* 4H-SiC, complex formed by Ti at the Si position and F at an interstitial site, 4H polytype, charge +1, on the Si site with 4 C at 1.88 to 1.89 Å, atom: F with 1 C at 1.45 Å and 1 Ti at 1.86 Å, part of the defect: r2SCAN ΔSCF (remark: such values missed their lab check, which had only other elements) F 1s core-level shift with respect to F_C in the +1 charge state -0.31 eV, initial-state term of ΔEB(F 1s) (reference: F on the C site, defect charge +1) -0.20 eV, final-state component of the F 1s CLS (vs. F_C with q = +1) -0.11 eV
* bare (100) face of TiN, F atom (bonded to Ti of the surface) of reacted hexafluorobutadiene (split into C4F5 (on Ti) and F (on Ti)), coverage 0.86 per nm²: r2SCAN ΔSCF on r2SCAN+rVV10 geometries (remark: not checked against measurements; other products may be lower) EB(F 1s) plus adsorbate-free surface work function, minus EB of F bonded to C in gaseous C4F6 (F–C 1.35 Å) -7.06 eV, initial-state part of the F 1s shift (relative to F bonded to C in gaseous C4F6, F-C 1.35 Å, after adding the adsorbate-free surface's work function) -3.80 eV, final-state (screening) part of the F 1s shift (relative to F bonded to C in gaseous C4F6, F-C 1.35 Å, after adding the adsorbate-free surface's work function) -3.26 eV
* clean Ru(0001), F atom (bonded to Ti) of intact adsorbed TiF4, coverage 0.99 per nm²: r2SCAN ΔSCF on r2SCAN+rVV10 geometries (remark: not checked against measurements) BE(F 1s) + Φ(adsorbate-free surface) − BE(F 1s, F bonded to Ti in TiF4 gas) -3.91 eV, F 1s BE shift, initial-state part (adsorbate-free surface WF added, reference: F bonded to Ti in gas-phase TiF4) -1.30 eV, electronic relaxation part of the work-function-corrected fluorine 1s XPS shift vs. F attached to Ti in TiF4 vapour (Φ of the adsorbate-free surface added) -2.61 eV
* clean Si0.5Ge0.5(100)-p(2×2) with buckled dimers, F atom (in F3S; bonded to S; F-S 1.75 Å; one of 2 alike) of reacted SF6 (split into F3S (on Ge), F (on Ge) and 2 × F (on Si)), coverage 0.82 per nm²: PBEsol ΔSCF on r2SCAN+rVV10 geometries (remark: not checked against measurements; one random arrangement of the alloy; other products may be lower) EB(F 1s) − EB(F 1s, F bonded to S in SF6 gas) -5.78 eV